| Formula | Symmetry | Theory | Remark | Result |
|---|---|---|---|---|
| BaAl2 | Fd-3m | GGA-PBEsol | - | electron-phonon coupling strength λ 0.572; electronic MFP λe (T = 300 K) 5.765 nm |
| In3Ga4SbAs6 | Cm | PET-OMat-S (machine-learned potential) | - | atomic volume 27.1 Å^3/atom |
| BaInPdCd | R3m | optB86b-vdW | - | computed E_gap 0.00 eV |
| In6N2P2SbAs | P1 | HSE06 | doubtful: it includes the strain energy of another functional's geometry | formation enthalpy -0.04 eV per atom |
| La3O4Cl | P4/mmm | SG4 | - | softest optical mode frequency at q = 0 (negative if unstable) -38.45 1/cm; average electronic part of the relative permittivity 4.302; directionally averaged long-wavelength refractive index 2.074; Δn (ne − no) -0.179 |
| Cu2TlGaSe4 | I-4 | PET-OMAD-S (machine-learned potential) | - | G_VRH 21.97 GPa; Young's modulus (Voigt–Reuss–Hill average) 58.79 GPa; highest phonon frequency at q = 0 for the cell used in the calculation 222.8 1/cm; enthalpy of mixing ΔH_mix from the I-42d end members CuGaSe2 and CuTlSe2 6.869 meV per atom; Poisson's ratio νH in the Hill approximation 0.338; longitudinal sound velocity vl (polycrystalline) 3.744 km s⁻¹ |
| SnGeSi4 | Cm | GGA-PBEsol | - | transverse wave speed cT in a polycrystalline solid 3.670 km s⁻¹; Debye temperature from elastic constants 428.9 K |
| BaTi2O5 | C2 | MACE-MPA-0 (machine-learned potential) | - | softest optical mode frequency at q = 0 (negative if unstable) 69.57 1/cm |